Computed values

## Cu(111) (clean surface), bis(cyclopentadienyl)dimethylhafnium adsorbed on a full inhibitor layer of pyridine (bound by pyridine → C5H4N* + ½ H2; 4.7 per nm²), 1.48 nm² periodic slab model
transition-state theory on rev-vdW-DF2//r2SCAN+rVV10 results
remark: not checked against measurements; with estimated vibrations
log10[k_des,mol (s⁻¹)] at 150 °C: 12.7